DFT results

HSEsol predicts that the CaCu2Ge (10-10) surface [P6_3/mmc, no. 194] (7.1 Å thick film) (remark: doubtful: it includes the strain energy of another functional's geometry) has a surface energy of 1.23 J/m2.
DFT (PBEsol) gives Sn-site Ru (Ru_Sn) in cubic barium stannate (1/8 substitution) a calculated gap between filled and empty levels of 0.000 eV.
r2SCAN meta-GGA gives the (110) surface of Ru2PtNiAl4 [P4/mmm] (4.3 Å film) a mean distance to the nearest neighbour of 2.498 Å, a distance between the film's outermost nuclei of 2.191 Å and a shortest distance between two atoms of 2.426 Å.
vdW-DF2 gives the (100) surface of MnPd2Ga [I4/mmm] (7.9 Å film) a density of states within about 0.2 eV of the Fermi level of 0.590 states/eV per atom and a largest spin moment on one atom of 4.005 μB.